First-principles data

When Hf3Fe2Si4 (space group C2/m, no. 12) is calculated with PET-OMat-S (machine-learned potential), the lowest Γ-point phonon frequency excluding acoustic modes (imaginary reported as negative) is 95.72 cm⁻¹.
When Au8Zn2Tl (space group C2/m) is calculated with PBEsol, the lowest Γ-point phonon frequency excluding acoustic modes (imaginary reported as negative) is 24.51 cm⁻¹.